DFT results

When Ca1 Sc1 Se2 [#166] is calculated with HSE06 (remark: doubtful: it includes the strain energy of another functional's geometry), the ΔEf is -1.9 eV/atom.

When Co8 Sn1 [#139] is calculated with PBEsol, the ΔEf is 0.0 eV/atom.

When Mg2 O8 Os1 Ru1 [#3] is calculated with HSE06 (remark: doubtful: it includes the strain energy of another functional's geometry), the ΔEf is -1.5 eV/atom.

When Pb4 S3 Se2 Sn4 Te3 [#12] is calculated with r2SCAN, the ΔEf is -0.5 eV/atom.